Computed values

- α-cristobalite SiO₂(101) terminated by 4.9 non-geminal single silanol groups per nm², reaction O-BCl2* + H2O → O-BCl(OH)* + HCl (co-reactant's ligand exchange; following O-H* + BCl3 → O-BCl2* + HCl; the grafted B is bonded to one O of the surface), slab model with a 1.63 nm² lateral cell: RPBE//r²SCAN+rVV10 (remark: r2SCAN+rVV10 missed its lab check on barriers) E_a (relative to the adsorbed state) 0.44 eV, energy of the transition state above the separated reactants 0.04 eV, reverse activation energy from the adsorbed products 0.70 eV, effective energy barrier including the desorption step (largest climb from any state to any later state) 0.44 eV